Calculated properties

When bismite (bismuth sesquioxide) is calculated with MPB, on r²SCAN with the gap of HSE06, the shortest wavelength with anomalous dispersion in a waveguide is 675 nm.
We ran r²SCAN+rVV10 on BaCu₄S₄ (I4/m) and found that its density is 5.16 g/cm3, its signed distance to the hull of all other phases (positive above) is 15 meV atom⁻¹, its E_coh per atom is 4.22 eV per atom and its density of states at the Fermi energy is 0.52 per eV per atom.
We ran r²SCAN on Zr₄RuPd (P4/mmm) and found that its incompressibility is 136 GPa.
When Mg₃SnO (Pm3̄m) is calculated with Boltzmann equation in r²SCAN (remark: without scattering by electrons), the maximum-to-minimum directional phonon thermal conductivity ratio at 300 K from the r²SCAN functional is 1, the lowest directional κ_L at 300 K (r2SCAN) is 4.69 W/mK and the directionally averaged lattice thermal conductivity κ_L at 300 K from the r2SCAN phonon BTE is 4.69 W/mK.
We ran Meep, on r²SCAN+rVV10 with the gap of HSE06 on CuZnGaSe₃ (Cm) and found that its wire-grid extinction ratio (ER) at λ = 365 nm is 11.2 dB and its 365 nm transmittance as a wire-grid polarizer is 79 %.
When LiCuO (I4/mmm) is calculated with perturbation theory (r²SCAN), the high-frequency dielectric constant used as input to AMSET is 5.5.
When TiAs (titanium monoarsenide) (P6₃/mmc) is calculated with r²SCAN, the incompressibility is 127 GPa.
When the (121) surface of CsZnGaF6 (Imma) is calculated with r²SCAN, the surface energy σ is 0.56 J/m^2.
When Ca₂ZrO₄ (Pbam) (temperature: 300) is calculated with Boltzmann equation in PET-MAD, on a structure that the potential relaxed and DFT didn't, the orientationally averaged κ_ph at T = 300 K from the BTE with MLIP force constants is 7.94 W/mK, the maximum directional lattice thermal conductivity κ_lat at T = 300 K (BTE with MLIP force constants) is 12.17 W/mK, the lowest directional lattice thermal conductivity at 300 K from the Boltzmann transport equation with a machine-learning interatomic potential is 5.39 W/mK, the MLIP-based Boltzmann-transport lattice thermal conductivity anisotropy (highest/lowest direction) at 300 K is 2.26, the average lattice thermal conductivity without isotope scattering at 300 K from the Boltzmann transport equation with a machine-learned interatomic potential is 8.02 W/mK and the average phonon linewidth-to-frequency ratio at 300 K from the Boltzmann transport equation with a machine-learned interatomic potential is 2.26 %.
We ran PBE0 on Ca2Hf3O8 (C2/m) and found that its static dielectric constant ε_0 is 14.0.
When Ge4Te3S (R3m) is calculated with MPB, on r²SCAN with the gap of HSE06, the minimum pitch between two waveguides at 1310 nm is 433 nm.
We ran r²SCAN+DMFT at 600 K with a fixed double counting on Co₅Al₆ (Immm) and found that its relative change in resistivity for a tenfold reduction in the assumed scattering rate is 86 %.
When Tc₂Al (I4/mmm) is calculated with r²SCAN, the density is 8.87 g/cm3, the signed distance to the hull of all other phases (positive above) is -112 meV atom⁻¹, the E_coh per atom is 5.83 eV per atom and the density of states at the Fermi energy is 0.57 per eV per atom. As measured, it has a density of 8.895 g/cm³ (X-ray).
When a (100)-oriented Nb₆Co₁₆Ge₇ surface (Fm3̄m) is calculated with r²SCAN, the surface energy σ is 2.40 J/m^2.
We ran r²SCAN on KCdSb (P4/nmm) and found that its density is 4.69 g/cm3 and its signed distance to the hull of all other phases (positive above) is -77 meV atom⁻¹.
When marcasite-type RuTe2 (Pnnm) is calculated with r²SCAN, the magnetic moment per atom is 0.00 μB per atom.